DFT results

CaY2SnC (001) surface (space group P4/mmm, no. 123)
functional: r2SCAN
N adsorption energy with the functional used in this calculation: -2.54 eV